CdSe (cadmium selenide) (No. 194), (11-20) surface, 10.2 Å film
functional: PBEsol+D3(BJ)
ionization potential: 5.63 eV
measured: CdSe (P63mc): ionisation energy = 6.65 eV